| Compound | Case | Functional | Remark | Result |
|---|---|---|---|---|
| aqueous cleavage of the Si-Si bond of Si(OSiH3)(SiH3)2-SiH3 (a cluster model of silicon under its native oxide) by F⁻ | microsolvated by 3 extra waters, 1 mol/L etchant, associative route | r2SCAN-D4/SMD//B3LYP-D4 | this method missed its lab check | G(reactant complex) − G(separated reactants) at 25 °C 25.4 kJ/mol; G(TS1) − G(separated reactants) for Si–F formation at 25 °C 51.7 kJ/mol; free energy of intermediate 1 (adduct) at 25 °C with respect to the separated reactants 40.2 kJ/mol; G<sub>rel</sub> of intermediate 2 after bond scission and attachment of a new group to the center (25 °C, reference: separated reactants) 73.0 kJ/mol; ΔG‡ of TS3 (step with 2 H transfers) with respect to the separated reactants at 25 °C 84.8 kJ/mol; product-complex free energy at 25 °C, referenced to the free reactants -48.4 kJ/mol |
| the aqueous cleavage of the Ga-N bond of Ga(OH)2(H2O)-NH2 (a cluster model of GaN) by water | 3 further explicit waters, in pure water, hydrolysis | PBE0-D3(BJ)/SMD//B3LYP-D4 | this method missed its lab check; includes the metal's uptake of water; the metal may hold too few waters | G(reactant complex) − G(separated reactants) at 25 °C 5.5 kJ/mol; ΔG‡ (Ga–N cleavage, 25 °C, vs. separated reactants) 46.0 kJ/mol; product-complex free energy at 25 °C, referenced to the free reactants 5.4 kJ/mol |